First-principles data

With DFT-r2SCAN, we obtain for wz-Al0.67Sc0.33N with a cation-site Ga concentration of 16.7% ((0001) layer biaxially strained by 0%, one Al24Sc16Ga8N48 quasirandom cell, no configurational averaging) (remark: not checked against measurements) an ε⊥(0) relative to c at fixed strain of 9.78 and a low-frequency dielectric constant for E ∥ c, clamped cell of 13.03.
Calculations on the reaction P=O + H2O → P(OH)-OH of one molecule with one P=O bond in borophosphosilicate glass (BPSG) with 3 B and 2 P atoms per 14 Si atoms (Si28B6P4O75 cell) (at one 1.45 Å bond picked as typical, with the attacked P bonded to O at 1.45, O at 1.57, O at 1.57 and O at 1.58 Å, and the double bond's O to P at 1.45 Å, the 2nd of 2 such) with r²SCAN+rVV10 (remark: the glass is a bond-switching model) yield a ZPE(pre-reaction complex) − ZPE(free molecule) − ZPE(empty glass) of 0.08 eV, a ZPE correction to the barrier measured from the separated reactants (free gas and empty glass) of -0.01 eV and a ZPE-corrected minus uncorrected reaction energy (both measured from the free gas and the empty glass) of 0.14 eV.
With ωB97M-V//ωB97X-D3(BJ), we obtain for bond cleavage in isolated Rh(NH2)3⁻ giving Rh(NH2)2 + NH2⁻ (remark: not checked against measurements) a reaction energy for dissociation at 0 K of 2.74 eV.
With ωB97M-V/SMD//B3LYP-D4, we obtain for the aqueous cleavage of the Si-F bond of Si(SiH3)3-F (a cluster model of silicon after a halogen's etch) by HO2⁻ (keeping its O-O bond) (with 3 extra explicit water molecules and 1 M etchant, via an associative route) (remark: this method missed its lab check) a gas-phase electronic component of the free-energy barrier at 25 °C of 45.9 kJ mol⁻¹, a solvation contribution to the Gibbs free energy of activation (implicit solvent, 25 °C) of -0.3 kJ mol⁻¹, a vibrational zero-point term in the activation Gibbs energy at T = 25 °C of -3.1 kJ mol⁻¹, a thermal enthalpy contribution to ΔG‡ at 25 °C of -1.0 kJ mol⁻¹ and an entropy correction (-TΔS) to the Gibbs activation energy at 25 °C of 1.6 kJ mol⁻¹.
With a collision-limit estimate on PBE0-D3(BJ), we obtain for the gas-phase reaction RuH2(PF3)4 → RuH2(PF3)3 + PF3 (remark: not checked against measurements) a log10 of the upper-bound first-order rate constant (s⁻¹) in the high-pressure limit at 200 °C of -2.2, a log10 of the upper-bound first-order rate constant (s⁻¹) in the high-pressure limit at 300 °C of 1.5 and a log10 of the upper-bound first-order rate constant (s⁻¹) in the high-pressure limit at 400 °C of 4.1.
With optB88-vdW//rev-vdW-DF2, we obtain for the reaction Ir(C2H4)2(acac)* + O* → Ir(CH3C(O)CC(CH3)O)(C2H4)2* + OH* on Ir(111) (acac: acetylacetonate) (remark: this method puts whole depositions too far uphill) a reaction energy at infinite separation of the adsorbed species of -0.08 eV.
With ωB97M(2)//PBE0-D3(BJ), we obtain for the gas-phase reaction ReO3Me → ReO3 + Me a bond strength as the dissociation enthalpy at T = 298 K of 341.1 kJ mol⁻¹.
With DFT-HSE06, we obtain for substitutional N on the O site in amorphous Ga-Zn-O (Ga:Zn = 1:1) (original O-site coordination: 1 Ga + 2 Zn at 1.79, 1.90 and 1.95 Å, respectively) (remark: a learned potential made the glass; not checked against measurements, and a related check on crystals missed; a single hole may be bound too weakly; one site in one model; includes a lasting rearrangement of the glass) a correlation energy U of 0.32 eV.
Calculations on the loss of one H atom from adsorbed CH3CNCH2 to the Al/Rh-terminated RhAl(110) surface, leaving CH2CNCH2* and H* with rev-vdW-DF2 (remark: this method missed its lab check) yield an intrinsic activation energy of the surface step, from the adsorbed reactant of 0.59 eV.
With r²SCAN+rVV10, we obtain for isolated Ir atom on defective free-standing ML 1H-MoSe2 (one V_Se, upper Se sublayer) (adatom binding site reached from the lower side) an atoms-in-molecules (AIM) charge on Ir of -0.06 e, a Hirshfeld magnetic moment of Ir of 0.59 μB, a total magnetic moment of 1 μB, a nearest-neighbour Ir–Se distance of 2.32 Å and a nearest-neighbour Ir–Mo distance of 2.68 Å.
Calculations on the reaction Mo(CO)6 → Mo(CO)5* + CO* at a full inhibitor layer of benzenethiol (bound by PhSH → C6H5* + S* + ½ H2; 2.0 per nm²) on pristine Mo(110) (supercell area of 1.54 nm²) with r²SCAN+rVV10 (remark: not checked against measurements) yield a TS energy relative to separated reactants of -0.01 eV, an activation barrier relative to the adsorbed state of 0.50 eV, a change in transition-state energy on inhibition, inhibited minus uninhibited, most favourable site on each surface of 5.30 eV and a reaction energy with the products still adsorbed, referenced to the separated reactants of -1.32 eV.
With rev-vdW-DF2, we obtain for a supported Ru_2 cluster on bare GaAs(110) (lowest-energy configuration found, surface reaction allowed) (remark: the same calculation in r2SCAN+rVV10 missed its lab check; an atom lies within the surface; it reacts with the surface, and a lower structure may well be missing) a binding energy per atom relative to isolated adatoms (positive = bound) of 0.68 eV, an energy per metal atom referenced to the bulk phase of the metal of 1.73 eV and a per-atom atomisation energy of the adsorbed cluster into gas-phase atoms, leaving the clean slab of 5.43 eV.
Calculations on the reaction O-H* + GeCl4 → O-GeCl3* + HCl (first ligand exchange) on (101)-oriented alpha-cristobalite SiO2 with a silanol number of 4.9 OH/nm2 (all single silanols) (simulation cell of area 1.63 nm²) with HSE06-D3(BJ)//r²SCAN+rVV10 yield a calculated E_LUMO − E_HOMO of the thin slab before the step (surface states counted) of 7.75 eV, an E_HOMO (slab, vs. vacuum, before reaction) of -9.19 eV, a lowest unoccupied energy level of the starting slab with respect to vacuum of -1.44 eV, a calculated band gap of the thin slab at the transition state (surface states included) of 5.00 eV, a calculated E_LUMO − E_HOMO of the thin slab after the step (surface states counted, any volatile product removed) of 6.36 eV and a slab HOMO energy vs. vacuum after reaction (any gas-phase product removed) of -8.98 eV.
With DFT-r2SCAN, we obtain for SiGe (F-43m) with Ga on 6.25% of the Ge sites (1.5×10²¹ cm⁻³) (ordered alloy, periodic array of neutral dopants, at the undoped r2SCAN lattice) (remark: not checked against measurements) a mean lattice strain Δa/a on cell relaxation of 0.021 %, a doping-induced linear strain coefficient β (ε = βN) of 0.15 Å³ and a calculated energy gap change attributable purely to doping-induced lattice strain of 0.001 eV.
Calculations on the aqueous reaction H3PO4 + Si(OH)3(OSi(OH)2(NHSiH3)) → SiH3(NH2) + Si(OH)2(OSi(OH)3)(OP(O)(OH)2) (in pure water, 1 M undissociated molecules, continuum solvation only) with PBE0-D3(BJ)/SMD//B3LYP-D4 (remark: checked against only a few measurements) yield a free-energy change ΔG from reactants to products at 25 °C of -38.9 kJ mol⁻¹.
With r²SCAN+rVV10, we obtain for the removal of one surface atom as TiBr4(g) on initially bare TiN(100), after adsorbing 16.8 Br per nm² (0.71 nm² cell) (remark: not checked against measurements; a rebuilt layer, which a real surface needn't reach; an upper bound; the slab may be too thin) a lowest removal energy found among the sites, with any ligands supplied by the surface of 1.83 eV.
Calculations on *AlH2(CH3) → *AlH(CH3) + *H on theta-CuAl2(001) (Al-terminated) with RPBE//rev-vdW-DF2 yield an intrinsic activation energy of the surface step, from the adsorbed reactant of 0.32 eV and a transition-state energy relative to the gas-phase reactant of -1.19 eV.
Calculations on vacancy on the Rh sublattice at the (111) intrinsic SF in Rh [#225] with DFT-r2SCAN (remark: not checked against measurements) yield an E_seg at the site nearest the fault plane, negative for binding of -0.263 eV.
With ωB97M-V//PBE0-D3(BJ), we obtain for the gas-phase reaction Al(CH3CH(CH2)CH3)2I → Al(CH3CH(CH2)CH3)(CH3CHCH2)I + CH3 (remark: not checked against measurements) a reaction enthalpy at 298 K of 325.0 kJ mol⁻¹.
With HSE06 ΔSCF on r²SCAN+rVV10 geometries, we obtain for a Hf atom (bonded to 4 Cl, and to N of the surface) of intact adsorbed HfCl4 on β-Si3N4(0001) with 6.0 NH2 and 6.0 NH per nm² (coverage 0.67 per nm²) (remark: not checked against measurements; less sure, as electrons probably drifted into a level that the hole pulls down; less sure for a transition metal in a compound) a ΔEB(Hf 4f7/2) relative to Hf bound to 4 Cl in HfCl4(g) of -2.58 eV.
Calculations on AlHCl2 adsorbed on Al-terminated Al3Ta(110) with detailed balance with unit sticking on rev-vdW-DF2 (remark: this method missed its lab check on binding energies) yield a log10 of the desorption rate constant in s⁻¹ at 200 °C of -5.4, a log10 of the desorption rate constant in s⁻¹ at 300 °C of -1.5 and a log10 of the desorption rate constant in s⁻¹ at 400 °C of 1.2.
Calculations on a rutile cell of 16 TiO2 formula units with 2 Ti replaced with Al and 1 O atom removed (lowest arrangement found, (110) film at -2% biaxial strain, space group Fmm2, the ideal rutile cell's axes a ≤ b) with DFT-PBEsol (remark: the same calculation in r2SCAN+rVV10 missed its lab check; the rutile cell can't hold a distortion that may lower it; for one orientation of the dopants; r2SCAN+rVV10 missed a lab check of how strain shifts anatase's soft mode; undoped rutile TiO2 comes out much too soft) yield a soft-mode frequency along the a axis of 236 cm⁻¹, a soft phonon frequency for polarization along b of 236 cm⁻¹, a polar soft-mode frequency ωSM along c of 75 cm⁻¹, a fraction of the a-axis ionic permittivity due to the soft mode of 0.11, a Δε_soft/ε_ion along b of 0.11 and a soft-mode fraction of the ionic dielectric constant along c of 0.53.
With RPBE//rev-vdW-DF2, we obtain for SiClI2(a) → SiI2(a) + Cl(a) on the (110) face of CsCl-prototype RuSi terminated by both Ru and Si (remark: not checked against measurements) a reaction energy at infinite separation of the adsorbed species of 1.10 eV.
Calculations on CH3CC on the (10-15) surface of ruthenium with RPBE//rev-vdW-DF2 (remark: the same calculation in rev-vdW-DF2 missed its lab check) yield a formation energy w.r.t. CH4(g) + H2(g) of 2.74 eV.